Calculated properties

Calculations on BiAgSTe (P4/nmm, tetragonal) with HSE06 (remark: doubtful: it includes the strain energy of another functional's geometry) yield a heat of formation of -0.19 eV per atom.
Calculations on the (100) facet of HfBa2S2Se2 (I4/mmm, tetragonal) (7.4 Å film) with HSE06 yield an average nearest-neighbor distance ⟨dNN⟩ of 2.743 Å, a distance between the top and bottom atomic planes of the slab of 5.337 Å and a min. internuclear distance of 2.378 Å.
Calculations on the (11-20) facet of Ag6TeO6 (R-3, rhombohedral) (10.3 Å film) with PBEsol yield a calculated band gap of 0.27 eV.
Calculations on Al2Ru (I4/mmm, tetragonal) with r²SCAN+D3(BJ)-ATM yield a calculated energy of the lowest unoccupied state relative to the highest occupied state of 0.000 eV.
With LDA, we obtain for YNaP2S6 (P-1, triclinic) a calculated max. energy gap near EF of 2.385 eV and a calculated energy of the lowest unoccupied state relative to the highest occupied state of 2.385 eV.
With MACE-MPA-0 (machine-learned potential), we obtain for MoTa (Pmmm, orthorhombic) a heat of formation of -0.16 eV per atom.
Calculations on BiGd (Fm-3m, cubic) with PBEsol yield a magnetic moment per atom of 3.49 μ_B/atom.
With PBEsol, we obtain for the (100) facet of ZnBaGe3 (I4mm, tetragonal) (7.1 Å film) a surface formation energy of 0.57 J/m².
Calculations on a bismuth atom occupying a tin lattice site (Bi_Sn) in SnTlCl3 (P-1, triclinic) (1 in 6) with HSE06 yield a calculated energy of the lowest unoccupied state relative to the highest occupied state of 1.431 eV, a total magnetic moment per cell of 1 Bohr magnetons and a largest atomic spin magnetic moment of 0.352 Bohr magnetons.
Calculations on the (001) facet of Co6Ti5Sc (Immm, orthorhombic) (18.9 Å film) with PBEsol yield a magnetic moment per atom of 0.12 μ_B/atom.
With HSE06, we obtain for a (101) surface slab of YMg5 (about 13 Å thick ({301} on the underlying tetragonal axes), with Ca for the outermost Mg) a calculated band gap of 0.00 eV.
Calculations on an indium atom occupying a tin lattice site (In_Sn) in SnAg2Mg (P4/mmm, tetragonal) (1 in 8) with vdW-DF yield a mean density of states in a window of roughly ±0.4 eV centred on EF of 0.296 states/eV per atom.
Calculations on a neutral oxygen vacancy (V_O) (4-fold site) in Cu2Sc2Sr3O5Se2 (I4/mmm, tetragonal) (28-atom cell, from the pure elements) with HSE06 (remark: doubtful: it includes the strain energy of another functional's geometry) yield a defect formation energy of 6.42 eV.
Calculations on the (110) surface of Sc4NiCu3 (P4/mmm) (9.0 Å film) with HISS yield a calculated band gap of 0.00 eV.
With HSE06, we obtain for Mg2GeO4 (Imma, orthorhombic) a calculated max. energy gap near EF of 4.975 eV and a calculated energy of the lowest unoccupied state relative to the highest occupied state of 4.975 eV. As measured, Mg2GeO4 (spinel, Fd-3m) has an optical gap of 5.1 eV (film, spectroscopic ellipsometry).
With PET-OMat-S (machine-learned potential), we obtain for the (110) facet of Cu5Rh (P4/mmm, tetragonal) (7.3 Å film) a surface formation energy of 1.70 J/m².